{"formula": "HfMoN2", "sg": "P-6m2", "xc": "DFT-PBEsol", "remark": "without LO-TO splitting", "highest optical phonon frequency at Γ [cm⁻¹]": 551}
{"formula": "La2ScPd4Sb3", "sg": "C222", "case": "Sr_La, sublattice concentration 1/6", "xc": "DFT-PBEsol", "near-Fermi-level density of states (DOS, window half-width ≈ 0.4 eV) [states/eV per atom]": 0.530}
{"formula": "Sc3Hf2N4", "sg": "C2/m", "case": "(001) surface, 20.2 Å film", "xc": "DFT (r2SCAN)", "mean NN distance [Å]": 2.176, "slab thickness d between the centres of the outermost atoms [Å]": 18.60, "separation of the closest pair of atoms [Å]": 2.048}
{"formula": "SrPd4Si2", "sg": "P42/mnm", "case": "neutral Pd vacancy, 28-atom cell, from the pure elements", "xc": "DFT (r2SCAN)", "formation energy E_f [eV]": 2.0}
{"formula": "Sr2Cu3Al6(10-10)", "sg": "P-62m", "case": "13.4 Å thick layer", "xc": "HSEsol+SOC", "theoretical Eg [eV]": 0.0}
{"formula": "ordered In0.25Ga0.5Al0.25P", "sg": "P1", "case": "neutral In_Al, 48-atom supercell, elemental reference states", "xc": "DFT-PBEsol", "formation energy E_f [eV]": 0.8}
{"formula": "Sn3PtSSe7", "sg": "P1", "case": "Cl_Se (site 7 of 7), sublattice concentration 1/14", "xc": "rev-vdW-DF2", "a-axis lattice constant [Å]": 3.820, "lattice parameter b [Å]": 6.617, "unit cell dimension c [Å]": 12.29, "mean dopant–neighbour distance over the 3 closest atoms [Å]": 2.801, "per-atom volume change ΔV/V0 [%]": 0.781}
{"formula": "demicheleite-(Cl) (BiSCl)", "xc": "DFT (LDA)", "theoretical widest band gap in the vicinity of the Fermi level [eV]": 1.694, "theoretical HOMO-LUMO gap [eV]": 1.694, "observed": "band gap = 1.89 eV (SbSI type)"}
{"formula": "ordered Mg0.25Cd0.75Te(0 1 0)", "sg": "Cm", "case": "11.5 Å thick layer", "xc": "hybrid DFT (HSE06)", "ionisation energy [eV]": 6.0}
{"formula": "HfPdSi", "sg": "P21/m", "case": "(010) surface, 5.8 Å film", "xc": "hybrid DFT (HSE06)", "theoretical Eg [eV]": 0.0}
{"formula": "W3VS4Te4", "sg": "P3m1", "xc": "r2SCAN+D3(BJ)", "near-EF spin polarization [%]": -26.76, "max. atomic spin moment ms [μB]": 1.007}
{"formula": "YCoGe", "sg": "P4/nmm", "case": "neutral V_Ge, calculated in a cell of 24 atoms", "xc": "N12", "near-Fermi-level density of states (DOS, window half-width ≈ 0.4 eV) [states/eV per atom]": 0.854}